DFT results

Crystal, Symmetry, Functional, Volume [A^3/atom]
MgYNaSb2, "P3m1, #156", r2SCAN+rVV10, 28.2